Computed values

- a-SiO₂ with a surface OH coverage of 4.1 per nm², reaction O-H* + Ru(EtCp)2 → O-Ru(EtCp)* + EtCpH (Ru(EtCp)2 = bis(ethylcyclopentadienyl)ruthenium) at a full inhibitor layer of acetylacetone (enol) (bound by Hacac → C5H7O2* + H*; 0.7 per nm²), 1.45 nm² cell: r2SCAN+rVV10 (remark: one patch of a glass that a learned potential made; the slab has a lower form) transition-state H–C distance (reacting atoms) 1.43 Å, transition-state Ru–O distance (reacting atoms) 2.22 Å, transition-state O–H distance (reacting atoms) 1.18 Å, shortest reacting Ru–C distance at the TS (of 5) 2.25 Å, largest of 5 reacting Ru–C interatomic distances at the saddle point 3.03 Å